Calculated properties

1. FrPbCO3F (space group #187), (11-20) face, 5.4 Å thick: hybrid DFT (HSE06) ionization energy 6.05 eV
2. Mg3Hg2Se5 (space group #119), (100) face, 4.3 Å thick: MS1 ionization energy 5.55 eV
3. InAl4As4Sb (space group #160), (11-20) face, 4.1 Å thick: DFT (r2SCAN) ionization energy 5.71 eV
4. stannite Cu2HgGeTe4 (space group #121), (100) face, 12.3 Å thick: DFT-PBEsol ionization energy 4.69 eV